Computed values

formula; space group; theory; result
La2CrO2Se2; P-1, triclinic; DFT-r2SCAN; "electrons per atom (filled shells, La 5d) 1.3; band centre from the valence band top (filled shells, La 5d) -4.28 eV; electrons per atom (filled shells, La 4f) 0.2; band centre from the valence band top (filled shells, La 4f) -3.48 eV; electrons per atom (filled shells, Cr 3d) 4.5; band centre from the valence band top (filled shells, Cr 3d) -1.74 eV"
Cu2Au5Ga; I4/mmm; DFT-r2SCAN; "unscreened plasma energy of free electrons 6.89 eV; least unscreened plasma energy over polarisations 6.72 eV; plasmonic quality −ε1/ε2 at 633 nm 1.1; sunlight absorbed by an opaque piece 24 %; daylight through a 10 nm film 34 %; width of hyperbolic range 0.00 eV"
CuPuSnS3; P21/m, monoclinic; DFT-r2SCAN; "field gradient Vzz (Cu) -1.08 ×10²¹ V/m²; field gradient's asymmetry (Cu) 0.92; quadrupole coupling size (Cu) 5.77 MHz; highest NQR line (Cu) 3.26 MHz; field gradient Vzz (Sn) -8.32 ×10²¹ V/m²; field gradient's asymmetry (Sn) 0.07"
CsAcSnS4; P21/m, monoclinic; DFT-HSE06; computed band gap 3.3 eV